According to GGA-PBEsol, the (100) face of monoclinic NiAu₅ [C2/m, #12] (17.5 Å film) has a surface energy of 1.17 J/m².

At the OFR2 level, orthorhombic Pt₃AgO₆ [Cmmm, #65] (remark: doubtful) shows a density of states within about 0.4 eV of the Fermi level of 0.380 states/eV per atom.

At the PET-OMat-S (machine-learned potential) level, a neutral vacancy on the Li sublattice (V_Li) in orthorhombic K₂LiSb [Cmcm, #63] (32-atom cell, from the pure elements) shows a formation energy of 1.27 eV.

At the LDA level, tetragonal Ru₄Ir₄Ni [I4/mmm, #139] shows a density of states within about 0.2 eV of the Fermi level of 0.884 states/eV per atom.

According to PET-OMAD-S (machine-learned potential), a neutral vacancy on the Sb sublattice (V_Sb) in tetragonal CuSnSb₂ [I-42d, #122] (32-atom cell, from the pure elements) has a formation energy of 1.48 eV.

According to r2SCAN+rVV10, Cu-site Ni (Ni_Cu) in rhombohedral SrAu₂Cu [R-3m, #166] (1 in 8) has a density of states within about 0.4 eV of the Fermi level of 0.331 states/eV per atom.

According to AM05, D022 NbPd₃ [I4/mmm, #139] has a density of states within about 0.4 eV of the Fermi level of 0.517 states/eV per atom.

According to r2SCAN+SOC, the (110) face of tetragonal Zr₄TiN₅ [I4/m, #87] (15.1 Å film) has a density of states within about 0.2 eV of the Fermi level of 0.403 states/eV per atom.

At the GGA-PBEsol level, trigonal Cr₂Se₃ [P-31c, #163] shows a lattice constant a of 6.235 Å and a lattice constant c of 11.46 Å.

At the GGA-PBEsol level, orthorhombic CaMnOS [Cmc2₁, #36] (remark: not the ground state) shows an electron effective mass of 1.84 electron masses.

At the r2SCAN+D3(BJ) level, the (100) face of monoclinic Zn₂SiF₈ [C2/m, #12] (8.7 Å film) shows a surface energy of 0.68 J/m².

At the GGA-PBEsol level, monoclinic HfGe₃O₈ [P2, #3] shows a computed band gap of 2.67 eV.

At the WC level, the (110) face of cubic Sc₂RuCo [Fm-3m, #225] (11.0 Å film) (remark: doubtful: it includes the strain energy of another functional's geometry) shows a surface energy of 2.08 J/m².

At the LDA level, the (010) face of monoclinic CaSn₂Se₃ [C2/m, #12] (6.3 Å film) (remark: doubtful: it includes the strain energy of another functional's geometry) shows a surface energy of 0.77 J/m².

At the HSE level, Cd substituting for Cu (next to 6 Hf and 3 Zn) in HfCuZn [P31m] (1 in 9) shows a substitution energy of 0.92 eV.

At the HSE level, Zn-site Li (Li_Zn) (4-fold site) in orthorhombic Sr₂Zn₃InAl₄ [C222, #21] (1 in 9) shows a substitution energy of -0.05 eV.

According to r²SCAN, the (001) face of tetragonal Ti₄CSb₂ [I4/mmm, #139] (21.0 Å film) has a surface energy of 0.69 J/m².

At the rVV10 level, O-site S (S_O) in orthorhombic HHgOF [P2₁2₁2₁, #19] (1 in 8) shows a computed widest gap near the Fermi level of 0.961 eV and a computed gap between filled and empty levels of 0.961 eV.

At the HSE level, LiFeHfTiO6 [R3] shows a volume of 10.7 Å³ per atom.

At the HISS level, a neutral vacancy on the W sublattice (V_W) (next to 2 Ti and 12 W) in monoclinic Ti₃W₅ [C2/m, #12] (24-atom cell) shows a density of states within about 0.4 eV of the Fermi level of 0.761 states/eV per atom.

At the BEEF-vdW level, tetragonal Zn₅S₄Se [I-4, #82] shows an electron effective mass of 0.16 electron masses.

At the AM05 level, Pd-site Au (Au_Pd) in B20 PdAl (1 in 16) shows a density of states within about 0.4 eV of the Fermi level of 0.223 states/eV per atom.

At the GGA-PBEsol level, the (10-10) face of trigonal MnCo [P-3m1, #164] (6.3 Å film) (remark: doubtful) shows a computed band gap of 0.00 eV.

According to r²SCAN, the (110) surface of Sr4Mg3 [I4/mmm] (8.6 Å film) has a work function of 2.69 eV.